Calculated properties

Within DFT-r2SCAN, AgScSe2 (C2/m, #12) is found to have an average Se-site bond length (5 nearest neighbors) of 2.782 angstrom.

Sn3Se2I2 (C2/m, #12) was studied in r²SCAN+rVV10, where its average Se-site bond length (5 nearest neighbors) equals 2.938 angstrom.